Formula  Symmetry  System  Functional  Remark  Result
Si  -  Si-vacancy-assisted migration of Si-site Ga, neutral charge state, unpaired electrons: 1  DFT-r2SCAN  -  migration barrier in all three dimensions 1.36 eV; energy of the highest saddle point for an impurity jump 0.24 eV
TiBi2  Fddd  dilute Cu solute  DFT-r2SCAN  it replaces Ti  enthalpy of solution at saturation 1.10 eV; volume change 2.2 Å³ per solute atom
Zr3Cu4Ge2  P-62m  (10-10) surface, ending in Zr over Ge  DFT-r2SCAN  -  change in distance of the outermost Zr atoms from the slab midplane on relaxation -0.18 angstrom
ZnIn$_2$SnP$_4$  I$\bar{4}$2m  neutral Zn-site vacancy, Zn-rich limit  DFT-r2SCAN  -  E$_f$ 3.43 eV